compound  symmetry  case  theory  result
AuCd2InSe4  I-42m  -  HSE  theoretical lowest direct bandgap 0.623 eV
Ta3W2Mo3  Pmmm  +1% biaxial strain in the (001) plane  r²SCAN  theoretical E_gap 0.00 eV
Sb2Ga2NAs3  No. 156  -  HSE  average DOS within approximately ±0.2 eV of the Fermi level 0.151 states/eV per atom
Zr2Ca2S3O3  No. 42  -  r²SCAN  electron band mass 0.52 mₑ
ZnMg2CdS4  No. 156  -  r²SCAN  theoretical E_gap 2.44 eV
Sn5C4O  No. 71  +1.5% (001) biaxial strain  r²SCAN  maximum distance from C to its first-shell neighbors 2.512 Å; perpendicular strain ε⊥ along the (001) normal -0.821 %
ZnCaSSe  No. 186  -  GGA-PBEsol  enthalpy of formation -1.22 eV atom⁻¹
WNb2TaSe8  No. 187  -  DFT-LDA  average DOS within approximately ±0.4 eV of the Fermi level 0.578 states/eV per atom